Calculated properties

Q: What does r²SCAN on r²SCAN+rVV10 geometries give for a W atom (in Cl3H2NW; bonded to N and 3 Cl, and to 2 O of the surface) of the adsorbed product of the step O-WCl4* + NH3 → O-WCl3(NH2)* + HCl (earlier: WCl5 binds at O-H and loses Cl as HCl) on (101) surface of α-cristobalite SiO₂ with a single-silanol density of 4.9 nm⁻² (coverage 0.61 per nm²) (remark: the product may have lower forms)?
A: The ground-state q_Bader(W) is 2.46 e, the final-state Bader charge of W, including the core-hole charge is 2.25 e, the W local magnetic moment (spin part, ground state) is 0.84 Bohr magnetons, the local spin moment ms(W) with the core hole present is 0.71 Bohr magnetons and the screening electrons gained by the adsorbate with the core hole (Bader count, which overstates charge transfer) is 0.32.

Task: estimate the harmonic transition-state theory on optB88-vdW//rev-vdW-DF2 result for the reaction Mo((CH3)3CN)2Cl2* → Mo((CH3)3CN)Cl2* + (CH3)3CN* on Mo(110) precovered with 9.1 CO per nm² (1.75 nm² cell) (remark: the same calculation in rev-vdW-DF2 missed its lab check on clean surfaces' barriers; the barrier may be far too high, as the path may not begin at the reactant's lowest pose; the surface itself rearranges; the layer rearranges into a higher form than its reference, and a lower one may exist; any barrier to entering the layer is left out; only an estimate, as no saddle converged; may be too fast, as any rise to the separated fragments isn't counted).
Answer: log10(sr) at 300 °C, with sr the reactive sticking coefficient without blocking by the layer -1.2

Task: estimate the r²SCAN result for an O atom (bonded to 1 In and 3 Zn; 3.83 Å from the defect) at interstitial H (charge -1; as a hydroxyl; nearest metals Zn at 2.4 Å, Zn at 2.5 Å, Zn at 2.5 Å, Ga at 2.5 Å and Zn at 2.9 Å) in amorphous indium gallium zinc oxide with an atomic ratio of In:Ga:Zn = 1:1:2 (remark: such values missed their lab check; a learned potential made the glass; it may ionize in a larger cell; metals trap two of the electrons, and in HSE06 such forms are almost never as stable as charge +1).
Answer: ¹⁷O quadrupole coupling constant (C_Q) 2.45 MHz and asymmetry parameter of the nuclear quadrupole interaction 0.56

Q: What does r²SCAN give for an O atom (bonded to 3 Ga; 2.48 Å from the defect) at interstitial H (charge +1; as a hydroxyl; nearest metals Zn at 2.4 Å, Ga at 2.5 Å, Ga at 2.5 Å, In at 2.7 Å and In at 2.8 Å) in amorphous In-Ga-Zn oxide (In:Ga:Zn = 1:4:1) (remark: not checked against measurements; a learned potential made the glass; without the cell's charged background, about 0.2 eV higher per unit of positive charge; with the core hole its sign may differ)?
A: The O 1s XPS binding energy shift (initial-state approximation) referenced to the mean of all O sites in the defect-free film is 0.16 eV and the initial-state O 1s core-level shift (CLS) from the same atom's binding energy in the pristine structure is 0.11 eV.

Task: estimate the LDA on r²SCAN+rVV10 geometries result for Ce(Zr) substitutional point defect at the 180° domain wall with (010) wall plane in FE orthorhombic Pca2_1 ZrO₂ (with the tetragonal pattern kept and the polar layers in register, charge 0, defect at (0, 0, 0) of the non-polar parent's cell, one defect per 54 Å² of wall, wall moving with oxygen staying in its cation tetrahedron) (remark: not checked against measurements; may be far too low, as this method favours a form midway through the step).
Answer: Eb (wall step through the defect, easier direction) 0.129 eV, activation energy of the single wall step that crosses the defect, taken in the harder direction 0.260 eV and Eb of the pristine domain wall (same wall area) 0.174 eV

Q: What does r²SCAN give for Si dangling bond back-bonded to two Si and one O near the SiO₂/Si(001) interface (1.2 Å into the Si from interface 1, total charge 0, reaction: Si-F + H2O → Si-OH + HF) (remark: one path at one site in one model; only H's modes are counted; not checked against measurements)?
A: The zero-point energy of the transition state minus that of the reactant state, with hydrogen is -0.130 eV, the ZPE correction to the forward barrier (D) is -0.092 eV, the ZPVE correction to the reverse reaction barrier with H is -0.104 eV, the zero-point shift of the backward barrier, ²H is -0.074 eV, the ΔE_ZPE (reaction, H) is -0.026 eV and the ZPE correction to the reaction energy (D) is -0.018 eV.

Task: estimate the BEEF-vdW on rescaled rev-vdW-DF2 geometries result for hydrogen ingress at the stepped (101̄5) face of ruthenium (the most weakly bound atom of an adsorbed layer of 9.9 H atoms/nm² (10 per cell), with the others left on the surface, from its most stable site up to 2.15 Å deep to that 2.15 to 4.3 Å deep) (remark: not checked against measurements).
Answer: zero-point-exclusive overall barrier height 0.63 eV

Q: What does r²SCAN give for the V_Si–F complex in orthorhombic ZrSi₂ (#63) (the lowest of the inequivalent Si sites, F next to 2 Zr and 3 Si)?
A: The q_Bader(F) is -0.85 e and the QTAIM atomic basin volume of F is 10.7 Å³.

Task: estimate the r²SCAN result for a Ga atom (bonded to 4 O; 3.95 Å from the defect) at interstitial H (charge -1; as a hydroxyl; nearest metals Ga at 2.4 Å, In at 2.8 Å, Zn at 2.9 Å, Zn at 3.0 Å and Ga at 3.6 Å) in amorphous indium gallium zinc oxide with an atomic ratio of In:Ga:Zn = 3:2:1 (remark: not checked against measurements; a learned potential made the glass; it may ionize in a larger cell; metals trap two of the electrons, and in HSE06 such forms are almost never as stable as charge +1; includes a lasting rearrangement of the glass; without the cell's charged background, about 0.2 eV higher per unit of positive charge; with the core hole its sign may differ).
Answer: Ga 1s XPS binding energy shift (initial-state approximation) referenced to the mean of all Ga sites in the defect-free film -0.14 eV and initial-state Ga 1s core-level shift (CLS) from the same atom's binding energy in the pristine structure -0.05 eV

Q: What does r²SCAN+rVV10//rev-vdW-DF2 give for the reaction HCl* → Cl* + H* on Al-terminated γ-TiAl(110) precovered with 11.0 Cl per nm² (1.37 nm² cell) (remark: the same calculation in rev-vdW-DF2 missed its lab check on clean surfaces' barriers; the surface itself rearranges; the layer rearranges into a lower form than its reference; the layer has a lower arrangement that the search missed; counts from the reactant's rearranged layer; the top may be too high, as its layer is in a higher form than the reactant's; may include a further rebuilding of the surface; the layer is metastable; the slab's lower magnetic state isn't used)?
A: The activation energy from the adsorbed reactant is 2.24 eV.

Q: What does transition-state theory on PBEsol with r²SCAN+rVV10's prefactor give for a single rhenium atom on the (100) face of iridium (remark: the same calculation in r2SCAN+rVV10 missed its lab check on barriers; the prefactor is assumed, and may be tenfold off)?
A: The adatom-surface atom exchange rate per path at 25 °C is 0.0095 s⁻¹, the adatom-surface atom exchange rate per path at 100 °C is 7.7 s⁻¹, the adatom-surface atom exchange rate per path at 250 °C is 16000 s⁻¹ and the adatom-surface atom exchange rate per path at 400 °C is 1.1e+06 s⁻¹.

Task: estimate the rev-vdW-DF2 result for an ordered monolayer of the aminosilane C16H37NSi (O-H* + R-SiMe2(NMe2) → O-SiMe2R* + HNMe2, R = dodecyl) on hydroxylated rutile SnO2(110), with 4.7 terminal OH and 4.7 bridging OH per nm² (3.11 molecules per nm², 2 per cell) (remark: this kind of calculation missed its lab check; sensitive to the slab's thickness; such changes were mostly too negative).
Answer: WF shift vs. uncoated substrate (flat-band vacuum-level step) -0.37 eV

Task: estimate the r²SCAN+rVV10 result for polar orthorhombic (Pca21) HfO₂ with Sc on 12.5% of the cation sites and compensating vacancies on 3.12% of the O sites ((001) film at -2% biaxial strain, one quasi-random Hf28Sc4O62 cell, uniform polarization reversal through the tetragonal structure) (remark: not checked against measurements; the tetragonal structure is distorted).
Answer: ΔEsw (switching barrier) 54.7 meV per formula unit, energy of the switched state referenced to the as-built state, dopants staying on the same sites 24.8 meV per formula unit and Ps = ΔP/2 along the c axis 46.7 μC/cm2

Task: estimate the ωB97M-V/SMD//B3LYP-D4 result for the aqueous cleavage of the Ti-N bond of Ti(OOH)(OH)2-NHTi(OH)3 (a cluster model of titanium nitride in peroxide) by HCl (3 further explicit waters, etchant at 1 mol/L, its parts already together, a path on which the metal first binds the new group) (remark: this method missed its lab check; no saddle was found, so a constrained structure stands in for it; includes the metal's uptake of water; the metal may hold too few waters; forms with a further bridge, which can be much lower, were left out).
Answer: second-step (Ti–N bond scission) transition-state electronic energy relative to the reactants at infinite separation -64.1 kJ mol⁻¹

Q: What does r²SCAN-D4//ωB97X-D3(BJ) give for the gas-phase insertion Co(tmeda)Cl2 + SiF2 → Co(SiClF2)(tmeda)Cl (tmeda: tetramethylethylenediamine) (remark: the same calculation in ωB97M-V missed its lab check on transition metals' reaction enthalpies)?
A: The enthalpy change of the reaction at 298 K is -146.9 kJ mol⁻¹.

Task: estimate the RPBE result for an adsorbed Au monomer at a type-B step (triangular microfacet) on Ag(111).
Answer: E(step foot) − E(terrace) -0.353 eV

Task: estimate the rev-vdW-DF2 result for Si₃H₈(ads) → SiH₃SiHSiH₃(ads) + H(ads) on Si-terminated TaSi₂(101̄2), N(CH₃)₂-precovered at 3.9 nm⁻² (1.53 nm² cell) (remark: this method missed its lab check on clean surfaces' barriers; the surface itself rearranges; the layer rearranges into a higher form than its reference, and a lower one may exist; an adsorbed state may be short-lived; the saddle has no imaginary mode on a rigid slab; the saddle is mainly another motion than the bond's breaking).
Answer: reverse barrier referenced to the products adsorbed separately 1.41 eV

Task: estimate the HSE06 on r²SCAN geometries result for a Ga atom (with a share of the trapped electrons; neighbours O at 1.94, 1.94, 1.96 and 2.10 Å; nearest metal Ga at 2.40 Å; 1.88 Å from the defect) at an O vacancy holding one H (charge -1; as H on metal; the missing O was bonded to 3 Ga; nearest metals Ga at 1.6 Å, Ga at 1.9 Å, Ga at 2.1 Å, Ga at 3.2 Å and Ga at 3.4 Å) in amorphous Ga2O3 (remark: such values missed their lab check; a learned potential made the glass; metals trap two of the electrons).
Answer: C_Q(⁷¹Ga) 26.6 MHz and asymmetry parameter of the nuclear quadrupole interaction 0.32

Q: What does LAK on r²SCAN geometries give for an In atom (with a share of the trapped electrons; neighbours O at 2.06, 2.06, 2.15 and 2.41 Å; nearest metal In at 2.83 Å; 4.22 Å from the defect) at interstitial H (charge -1; as a hydroxyl; nearest metals In at 2.6 Å, In at 3.0 Å, In at 3.0 Å, In at 3.3 Å and In at 3.3 Å) in amorphous In-Zn oxide (In:Zn = 5:1) (remark: such values missed their lab check, which had only other elements; a learned potential made the glass; the structure isn't a minimum in HSE06; it may ionize in a larger cell; metals trap two of the electrons, and in HSE06 such forms are almost never as stable as charge +1; includes a lasting rearrangement of the glass)?
A: The indium-115 quadrupolar coupling C_Q is 208 MHz and the asymmetry parameter of the nuclear quadrupole interaction is 0.57.

Task: estimate the LAK on r²SCAN geometries result for an O atom (bonded to 2 In and 1 Ga; 3.69 Å from the defect) at interstitial H (charge -1; as a hydroxyl; nearest metals In at 2.6 Å, In at 2.8 Å, In at 2.8 Å, In at 2.8 Å and Ga at 2.8 Å) in non-crystalline In-Ga oxide of metal composition In:Ga = 2:1 (remark: such values missed their lab check; a learned potential made the glass; metals trap two of the electrons, and in HSE06 such forms are almost never as stable as charge +1; includes a lasting rearrangement of the glass).
Answer: ¹⁷O quadrupole coupling constant (C_Q) 4.50 MHz

Task: estimate the r²SCAN+rVV10//rev-vdW-DF2 result for the reaction SiCH2CHCH2* → CH2CHCH2* + Si* on Ni/Si-terminated NiSi(010) (axes b < a < c) (remark: not checked against measurements).
Answer: energy of reaction with all species adsorbed separately -0.19 eV

Task: estimate the TASK on r²SCAN+rVV10 geometries result for substitutionally doped 2H-WSe₂ (P63/mmc, V on W, site fraction 12.5%, N_V = 2.0×10²¹ cm⁻³) (bulk layered crystal, periodic array of neutral dopants, at the undoped r2SCAN+rVV10 lattice, no spin-orbit coupling) (remark: not checked against measurements).
Answer: band centre of the majority-spin V d states in the conduction band above the VBM 1.59 eV, lower band edge of the majority-channel V d resonance in the conduction band with respect to the VBM 0.82 eV, top of the majority-spin V d level in the conduction band above the valence band edge 2.68 eV, filling of the majority-spin V d level in the conduction band 0.0 % and V contribution to the V d level in the conduction band, majority-spin channel 45 %

Q: What does r²SCAN give for an O atom (bonded to 1 In, 1 Ga and 2 Zn; 3.50 Å from the defect) at interstitial H (charge -1; as H on metal; nearest metals In at 1.8 Å, In at 1.9 Å, Zn at 2.8 Å, Ga at 2.9 Å and Zn at 3.2 Å) in amorphous indium gallium zinc oxide with an atomic ratio of In:Ga:Zn = 5:1:3 (remark: such values missed their lab check; a learned potential made the glass; usually not the lowest form at this charge)?
A: The ¹⁷O quadrupole coupling constant (C_Q) is 2.14 MHz and the asymmetry parameter of the nuclear quadrupole interaction is 0.24.

Q: What does PBEsol on HSE06 geometries give for substitutional Si on the Hf site complexed with substitutional Ta on the Hf site in monoclinic HfO₂ (charge 0, spin 1/2, about C1 symmetry, nucleus: O with 1 Si at 1.67 Å and 2 Hf at 2.11 to 2.17 Å, 1.67 Å from the atom with the most spin)?
A: The a_iso(¹⁷O) is -47.7 MHz, the axial component of the ¹⁷O hyperfine tensor, (A∥ − A_iso)/2 is -8.81 MHz, the ¹⁷O NQCC is -2.75 MHz and the Voronoi spin population of the atom is 0.056 electrons.

Q: What does ωB97M-V//ωB97X-D3(BJ) give for the gas-phase dissociative ionization e⁻ + WCl5(OSiMe3) → WCl5 + OSiMe3⁺ (rearranged) + 2 e⁻ (remark: not checked against measurements)?
A: The 0 K thermochemical threshold energy is 9.31 eV.

Q: What does RPBE//rev-vdW-DF2 give for the reaction AlH3(N(CH3)3)* → AlH2(N(CH3)3)* + H* on Al-terminated Al3Ta(110) precovered with 17.9 Ta per nm² (1.4 nm² cell) (remark: no saddle, as the path falls straight to the products)?
A: The barrier along the proposed path, relative to the gas-phase reactant is -3.08 eV.

Task: estimate the PBEsol result for t-phase Hf₀.₅Zr₀.₅O₂ (P42/nmc) with 12.5% Tm (cation-site basis) and 3.12% compensating O vacancies (O-site basis) (stress-free, one quasi-random Hf14Zr14Tm4O62 cell) (remark: the same calculation in r2SCAN+rVV10 missed its lab check).
Answer: relative energy with respect to the ferroelectric Pca2_1 phase -14.6 meV per formula unit

Q: What does DD-PBE0 on HSE06 geometries give for substitutional Sr on the Hf site complexed with substitutional W on the Hf site in ordered Hf₀.₅Zr₀.₅O₂ (#7) (polar orthorhombic phase, Hf and Zr in alternate (001) planes, charge -2, spin 1, about C1 symmetry)?
A: The integrated spin density summed over all Hf sites is 0.02 electrons, the integrated spin density summed over all O sites is 0.42 electrons, the integrated spin density summed over all Sr sites is 0.00 electrons, the integrated spin density summed over all W sites is 1.49 electrons and the integrated spin density summed over all Zr sites is 0.07 electrons.

Q: What does r²SCAN+rVV10 give for a substrate-free ultrathin film of anatase-type TiO₂ (parent space group I41/amd, (101) orientation, 6 cation layers) (2×1 cell, bare, doped with 2 Sc for Ti and 1 O vacancy per 39 Å² cell, dopants in the outermost cation layer) (remark: not checked against measurements)?
A: The average effective coordination number of Sc is 4.9, the mean Sc bond distance is 2.024 Å, the average Bader charge of Sc is 2.06 e, the shortest interatomic distance d(Sc–Sc) is 3.04 Å, the distance from the O vacancy to the nearest Sc atom is 1.80 Å and the mean change of the bond vectors well away from the dopants is 0.01 Å.

Task: estimate the PBEsol ΔSCF on r²SCAN+rVV10 geometries result for an O atom (in C6MoO6; bonded to C; one of 2 alike) of reacted Mo(CO)6 (split into C5MoO5 (on Ta) and CO (on Ta)) on bare θ-TaN(0001), ending in Ta (coverage 1.12 per nm²) (remark: not checked against measurements; the surface is metastable, as it has a lower form; other products may be lower; a charge-transfer final state, so the main line may lie higher).
Answer: O 1s XPS chemical shift (work function of the adsorbate-free surface added) from O bound to C in gas-phase molybdenum hexacarbonyl -1.98 eV

Q: What does r²SCAN give for P_In near the Al₂O₃/In-terminated InP(001) interface (0.4 Å into the InP from interface 1, the upper cation-terminated (001) face of InP against Al2O3, at a site bonded to 3 O + 2 P) (remark: one site in one model; one charge is only metastable; a charge may be bound only by the small cell; the same calculation in HSE06 missed its lab check)?
A: The thermodynamic charge-state transition energy (0/-1) from the valence band top of InP is 1.57 eV and the thermodynamic charge-state transition energy (0/-2) from the valence band top of InP is 1.41 eV.

Task: estimate the r²SCAN+rVV10 result for the etch step H(g) → H (on the site's neighbour Si), with none of the surface's bonds parted (the first reaction of H• near the Si-Si back bond of (*Si)2SiH2; once the site has reacted with 1 H2) on Si0.5Ge0.5(100)-(2×1), with one H on each dimer atom (near the site: one Si that starts bonded to Si at 2.35, Si at 2.36, Si at 2.39 and Ge at 2.41 Å, 1.22 nm² cell) (remark: one random arrangement of the alloy).
Answer: change in zero-point energy from the separated reactants to the product 0.15 eV